Simulation summary

Formula & Symmetry & Theory & DOS within ~0.4 eV of E$_{F}$ [states/eV per atom] \\
\hline
Pt3SnSb2 & Cmcm & PBEsol & 0.437 \\
La$_{6}$Co$_{2}$Pd & No. 163 & AM05 & 1.078 \\